At the r²SCAN with HSE06 band edges level, Cr on Ga's site in La3GaO6 (space group Cmc21) (in the growth that favours it most) shows a formation energy at the VBM for charge state +3 of -5.27 eV, a formation energy at the VBM for charge state +2 of -4.00 eV, a formation energy at the VBM for charge state +1 of -2.13 eV, a formation energy at the VBM for charge state 0 of 1.30 eV, a formation energy at the VBM for charge state -1 of 5.31 eV and a formation energy at the VBM for charge state -2 of 9.80 eV. According to r²SCAN+rVV10 with HSE06 band edges, iron on the indium site (Fe_In) in ordered In0.5Al0.5Sb (space group I-42d, #122) (Δμ at the growth limit of lowest defect ΔHf) has a formation energy at the VBM for charge state +1 of 2.08 eV, a formation energy at the VBM for charge state 0 of 1.43 eV, a formation energy at the VBM for charge state -1 of 1.94 eV, a formation energy at the VBM for charge state -2 of 3.27 eV and a formation energy at the VBM for charge state -3 of 5.53 eV. At the r²SCAN with HSE06 band edges level, magnesium on the copper site (Mg_Cu) in CuZn2AlS4 (space group I-42m, #121) (Δμ at the growth limit of lowest defect ΔHf) (remark: further charges may be stable) shows a formation energy at the VBM for charge state +1 of -1.04 eV and a formation energy at the VBM for charge state -1 of 4.94 eV. At the r²SCAN with HSE06 band edges level, nitrogen on the oxygen site (N_O) in CeHf3O8 (space group P-1, #2) (most favourable growth environment for this defect, position 2i, (x, y, z) = (0.01, 0.48, 0.12)) shows a formation energy at the VBM for charge state +3 of -1.94 eV, a formation energy at the VBM for charge state +2 of -0.57 eV, a formation energy at the VBM for charge state 0 of 3.19 eV and a formation energy at the VBM for charge state -1 of 4.69 eV. According to r²SCAN+rVV10 with HSE06 band edges, chromium on the aluminum site (Cr_Al) in Cs3Al2Sb3 (space group P2_1/m, #11) (Δμ at the growth limit of lowest defect ΔHf) (remark: further charges may be stable) has a formation energy at the VBM for charge state +1 of 0.21 eV, a formation energy at the VBM for charge state 0 of 0.64 eV, a formation energy at the VBM for charge state -1 of 1.37 eV and a formation energy at the VBM for charge state -2 of 2.64 eV. According to r²SCAN+rVV10 with HSE06 band edges, a cadmium monovacancy (V_Cd) in ordered Mg0.5Cd0.5Te0.75Se0.25 (space group C2, #5) (Δμ at the growth limit of lowest defect ΔHf) (remark: further charges may be stable) has a formation energy at the VBM for charge state +3 of 1.60 eV, a formation energy at the VBM for charge state +2 of 1.35 eV, a formation energy at the VBM for charge state 0 of 2.29 eV, a formation energy at the VBM for charge state -1 of 2.72 eV and a formation energy at the VBM for charge state -2 of 3.98 eV. According to r²SCAN with HSE06 band edges, magnesium on the yttrium site (Mg_Y) in YBi(PO4)2 (space group I-4m2, #119) (Δμ at the growth limit of lowest defect ΔHf) (remark: further charges may be stable) has a formation energy at the VBM for charge state 0 of 2.12 eV and a formation energy at the VBM for charge state -1 of 2.99 eV. At the r²SCAN with HSE06 band edges level, interstitial Be in Na2BeB2O5 (space group C2/c) (in the growth that favours it most) shows a formation energy at the VBM for charge state +2 of -4.95 eV, a formation energy at the VBM for charge state +1 of 0.28 eV, a formation energy at the VBM for charge state 0 of 4.08 eV, a formation energy at the VBM for charge state -1 of 10.61 eV and a formation energy at the VBM for charge state -2 of 17.66 eV. According to r²SCAN with HSE06 band edges, aluminum on the silicon site (Al_Si) in moganite (silicon(IV) oxide) (space group C2/c, #15) (at (0.17, 0.25, 0.15), Wyckoff 8f, defect E_form minimized over allowed chemical potentials) (remark: further charges may be stable) has a formation energy at the VBM for charge state 0 of 1.75 eV and a formation energy at the VBM for charge state -1 of 4.30 eV. At the r²SCAN with HSE06 band edges level, Se vacancy in CdGa4As4Se (space group R3m) (in the growth that favours it most) shows a formation energy at the VBM for charge state +2 of 0.77 eV, a formation energy at the VBM for charge state 0 of 0.71 eV, a formation energy at the VBM for charge state -1 of 1.67 eV and a formation energy at the VBM for charge state -2 of 2.89 eV. At the r²SCAN with HSE06 band edges level, a titanium-on-sodium antisite defect (Ti_Na) in CsNaTiO3 (space group Cmcm, #63) (Δμ at the growth limit of lowest defect ΔHf) shows a formation energy at the VBM for charge state +3 of -8.93 eV, a formation energy at the VBM for charge state +2 of -5.83 eV, a formation energy at the VBM for charge state +1 of -1.97 eV, a formation energy at the VBM for charge state 0 of 2.37 eV and a formation energy at the VBM for charge state -1 of 7.11 eV. At the r²SCAN with HSE06 band edges level, Co on Zr's site in CuInZrSe3 (space group Cmcm) (in the growth that favours it most) (remark: further charges may be stable) shows a formation energy at the VBM for charge state -2 of 1.95 eV and a formation energy at the VBM for charge state -3 of 2.41 eV. At the r²SCAN with HSE06 band edges level, the hydrogen interstitial (H_i) in ordered CaMgGe0.5Si0.5 (space group P4mm, #99) (Δμ at the growth limit of lowest defect ΔHf) shows a formation energy at the VBM for charge state +1 of 1.03 eV, a formation energy at the VBM for charge state 0 of 0.78 eV and a formation energy at the VBM for charge state -1 of 0.79 eV. At the r²SCAN+rVV10 with HSE06 band edges level, nitrogen on the oxygen site (N_O) in Sn2(SO4)3 (space group P-1, #2) (most favourable growth environment for this defect, position 2i, (x, y, z) = (0.31, 0.77, 0.03)) shows a formation energy at the VBM for charge state +1 of 2.84 eV, a formation energy at the VBM for charge state 0 of 3.46 eV and a formation energy at the VBM for charge state -1 of 4.79 eV. At the r²SCAN+rVV10 with HSE06 band edges level, Si on Al's site in MgAl2Se4 (space group R-3m) (in the growth that favours it most) shows a formation energy at the VBM for charge state +1 of 0.24 eV and a formation energy at the VBM for charge state -1 of 2.69 eV. According to r²SCAN+rVV10 with HSE06 band edges, lithium on the cadmium site (Li_Cd) in ordered Cd0.5Zn0.5Te (space group Cm, #8) (2a position (0.24, 0, 0.91), optimal growth conditions for forming this defect) has a formation energy at the VBM for charge state 0 of 0.77 eV and a formation energy at the VBM for charge state -1 of 0.83 eV.